- bixbyite indium oxide, bromine replacing oxygen: HSE06 closest bromine–indium distance, charge state +1 2.46 angstrom, off-center displacement of Br (charge state +1) 0.38 angstrom